{"formula": "Y3As2S(010)", "sg": "Immm, No. 71", "xc": "r2SCAN+rVV10", "surface energy [J/m²]": 0.90}